With r²SCAN, we obtain for Cu12GaGe3 in Fmm2 a mean interatomic distance between gallium and its 12 nearest neighbouring atoms of 2.590 Å.
Calculations on Fe₁₂Ga₃Ge in Imm2, #44 with GGA-PBEsol yield a mean interatomic distance between gallium and its 12 nearest neighbouring atoms of 2.567 Å.
With r²SCAN, we obtain for Pt₁₀In₅Ga in P2/m, #10 a mean interatomic distance between gallium and its 12 nearest neighbouring atoms of 2.836 Å and a mean interatomic distance between indium and its 12 nearest neighbouring atoms of 2.885 Å.